Computed values

Task: estimate the r2SCAN+rVV10 result for B2 NiAl (Pm-3m) (+6.75% shear strain between [001] and [110]).
Answer: density of states within about 0.2 eV of the Fermi level 0.398 states/eV per atom, mean Fermi velocity 7.316 10⁵ m/s, energy relative to the unstrained cell 23.86 meV/atom and shear stress 9.525 GPa

Task: estimate the HSE06 result for silver tetraiodozincate (Ag2ZnI4) (I-4).
Answer: elastic constant C13 9.48 GPa, elastic constant C33 16.44 GPa, elastic constant C44 7.93 GPa, Poisson's ratio (Hill average) 0.287, longitudinal speed of sound in a polycrystal 2.079 km/s and transverse speed of sound in a polycrystal 1.136 km/s

Q: What does HSE06 give for Sr2Ca4Te5Se (C2/m) (remark: doubtful: it includes the strain energy of another functional's geometry)?
A: The energy of mixing from SrCa2Te3 and SrCa2Se3 in the Immm structure is 10.09 meV/atom.

Task: estimate the r²SCAN result for SnSi3 (Pmn21) (constrained to the GeSi3 lattice).
Answer: mean distance to the nearest neighbour 2.318 Å and mean distance from the Sn site to its 4 nearest neighbours 2.483 Å

Task: estimate the PBEsol result for BSi2As (I-42d).
Answer: lowest optical phonon at the zone centre (negative if imaginary) 143.6 cm⁻¹

Q: What does LDA give for CaMgPb (Pnma)?
A: The volume is 26.0 Å³/atom.

Task: estimate the r²SCAN result for Cs2MgI3Br (Immm).
Answer: density 4.079 g/cm³, mean distance to the nearest neighbour 3.135 Å, lattice constant a 5.463 Å, lattice constant b 5.868 Å, lattice constant c 19.06 Å and mean distance from Br to its nearest neighbour 2.732 Å

Q: What does SevenNet-0 (machine-learned potential) give for Zn3Sc2Os (P4/mmm)?
A: The bulk modulus is 99 GPa.

Task: estimate the HSE06 result for La2CuSi (Amm2).
Answer: energy of formation -0.50 eV/atom

Task: estimate the AM05 result for Zr3NbN4 (Pmm2).
Answer: volume 11.4 Å³/atom

Task: estimate the PBEsol result for CsBaN3O6 (R3).
Answer: shear modulus (Hill average) 5.43 GPa, Young's modulus (Hill average) 14.64 GPa, elastic constant C11 22.17 GPa, elastic constant C12 11.29 GPa and elastic constant C13 14.09 GPa

Task: estimate the PET-OMat-S+D3(BJ) (machine-learned potential) result for TiSHBr (R3m).
Answer: highest zone-centre vibration of the computed cell 1244 cm⁻¹